Computed values

* AgCu7 (Cmmm), neutral point defect Vac(Ag), supercell size: 32 atoms: r2SCAN density of states within about 0.4 eV of the Fermi energy 0.290 states/eV per atom
* Ba8IrO2 (P-1), neutral point defect Vac(Ba) (4-fold site), supercell size: 33 atoms: r2SCAN density of states within about 0.4 eV of the Fermi energy 0.832 states/eV per atom
* LaYGaAl (F-43m): HSE06 density of states within about 0.4 eV of the Fermi energy 0.339 states/eV per atom
* Fe10GaAl5 (C2), neutral point defect Vac(Fe) (11-fold site), supercell size: 32 atoms: PBEsol density of states within about 0.4 eV of the Fermi energy 0.786 states/eV per atom, near-EF spin polarization -34.69 %, total magnetic moment per cell 37.13 μB, maximum atom-resolved spin moment 2.295 μB
* HfZrVS6 (R3), neutral point defect Va(Hf), supercell size: 36 atoms: r2SCAN+D3(BJ) (remark: doubtful: the average over energy may be far from the value at the Fermi level itself, and can even change the other way) density of states within about 0.4 eV of the Fermi energy 0.154 states/eV per atom
* FeRh2Al3 (P4/mmm), neutral point defect Fe(Rh), supercell size: 24 atoms: WC density of states within about 0.4 eV of the Fermi energy 0.525 states/eV per atom, near-EF spin polarization -34.95 %, total magnetic moment per cell 2.26 μB, maximum atom-resolved spin moment 1.419 μB
* MoNiB2 (P21/m), neutral point defect C(i), supercell size: 32 atoms: LDA density of states within about 0.4 eV of the Fermi energy 0.338 states/eV per atom
* SrPd3Si (P4/nmm): PBEsol density of states within about 0.4 eV of the Fermi energy 0.384 states/eV per atom
* ScSe5 (Cmcm), point defect Te(Se) (3-fold site), 1/30 substitution: TASK (remark: doubtful) density of states within about 0.4 eV of the Fermi energy 0.282 states/eV per atom
* Heusler FeCo2Ga, point defect Al(Fe), 1/8 substitution: PBEsol density of states within about 0.4 eV of the Fermi energy 0.472 states/eV per atom, near-EF spin polarization 1.68 %, total magnetic moment per cell 35.18 μB, maximum atom-resolved spin moment 2.773 μB
* cubic Laves phase UAl2, point defect Sr(U), 1/8 substitution: PBEsol density of states within about 0.4 eV of the Fermi energy 1.697 states/eV per atom, near-EF spin polarization 45.79 %, maximum atom-resolved spin moment 2.066 μB
* In3Se4 (R-3m), point defect Ta(In) (6-fold site), dopant: Ta, 8.33%: BEEF-vdW density of states within about 0.4 eV of the Fermi energy 0.347 states/eV per atom
* CaFe2SiP (I4mm), neutral point defect Si(Fe), supercell size: 25 atoms: r2SCAN+rVV10 density of states within about 0.4 eV of the Fermi energy 0.654 states/eV per atom
* HfTiSi (Pnma), neutral Si vacancy, 24-atom cell: TM density of states within about 0.4 eV of the Fermi energy 0.972 states/eV per atom
* La2PdSi3 (Fmmm), neutral point defect Vac(La) (next to 4 Pd and 8 Si), supercell size: 24 atoms: TM density of states within about 0.4 eV of the Fermi energy 0.397 states/eV per atom
* Sc6Ru3Ir2 (Immm): r2SCAN+SOC density of states within about 0.4 eV of the Fermi energy 0.551 states/eV per atom, ΔE_mix vs. Immm Sc6Ir5 and Immm Sc6Ru5 5.630 meV/atom
* Hf4SSe5Te2 (P3m1), neutral point defect Te(Se) (site 2 of 5), supercell size: 36 atoms: mTASK density of states within about 0.4 eV of the Fermi energy 0.115 states/eV per atom
* Sn3Ge4Si5 (Cm): rMS-RPBEl density of states within about 0.4 eV of the Fermi energy 0.082 states/eV per atom
* NbIrZn (P-62m), Mg substituting for Zn, 1 in 9: LDA density of states within about 0.4 eV of the Fermi energy 0.734 states/eV per atom
* Fe2CoNi (P-6m2), neutral Fe-on-Co antisite, 36-atom cell: PBEsol (remark: doubtful) density of states within about 0.4 eV of the Fermi energy 1.493 states/eV per atom, near-EF spin polarization 7.92 %, total magnetic moment per cell 47.95 μB, maximum atom-resolved spin moment 2.138 μB
* SrMg6In6 (C2/m), neutral point defect Vac(Mg) (site 2 of 3), supercell size: 26 atoms: HSE06 density of states within about 0.4 eV of the Fermi energy 0.374 states/eV per atom
* LaYAgAl (F-43m), neutral point defect Vac(La), supercell size: 32 atoms: N12 density of states within about 0.4 eV of the Fermi energy 0.883 states/eV per atom
* ScNbB3 (Cmcm), neutral B vacancy (site 1 of 3), 50-atom cell: HSE06 density of states within about 0.4 eV of the Fermi energy 0.254 states/eV per atom
* Y2NbIr4Si3 (P-4m2), Al substituting for Si (5-fold site), 1 in 12: HISS density of states within about 0.4 eV of the Fermi energy 0.412 states/eV per atom
* Li2Ta3N5 (C2/m), Nb substituting for Ta (site 2 of 3), 16.7% Nb: r2SCAN+SOC density of states within about 0.4 eV of the Fermi energy 0.149 states/eV per atom
* Y4IrIn (F-43m), point defect Pd(Ir), 1/4 substitution: r2SCAN density of states within about 0.4 eV of the Fermi energy 0.788 states/eV per atom
* MgZrSc5Sn (Amm2): r2SCAN density of states within about 0.4 eV of the Fermi energy 1.279 states/eV per atom, Voigt–Reuss–Hill shear modulus 37.37 GPa, E_Hill 94.09 GPa, ΔE_mix vs. P-6m2 MgZr6Sn and P-6m2 MgSc6Sn 14.48 meV/atom, νH 0.259, speed of sound (longitudinal, polycrystalline) 5.288 km/s
* MgMnSn4 (Fmmm), Cu substituting for Mn, 1 in 4: r2SCAN density of states within about 0.4 eV of the Fermi energy 0.450 states/eV per atom, near-EF spin polarization -1.67 %, total magnetic moment per cell 2.555 μB, maximum atom-resolved spin moment 3.747 μB
* Ni2Cu3Al4In (Cm): HSE06 density of states within about 0.4 eV of the Fermi energy 0.228 states/eV per atom
* VRh (P4/mmm), point defect Ge(Rh), 1/16 substitution: r2SCAN+rVV10+SOC density of states within about 0.4 eV of the Fermi energy 0.948 states/eV per atom
* YMnNi4 (F-43m), Ca substituting for Y, 1 in 4: optB88-vdW density of states within about 0.4 eV of the Fermi energy 0.871 states/eV per atom, near-EF spin polarization -34.27 %, total magnetic moment per cell 21.96 μB, maximum atom-resolved spin moment 4.007 μB
* Fe12B5Si (Immm), neutral point defect Si(Fe) (14-fold site), supercell size: 36 atoms: HSE06 (remark: doubtful: the cells may differ in a second way, such as a distortion that only some of them made, so their differences needn't come from the stated change) density of states within about 0.4 eV of the Fermi energy 0.285 states/eV per atom, near-EF spin polarization -26.47 %, total magnetic moment per cell 60.17 μB, maximum atom-resolved spin moment 2.987 μB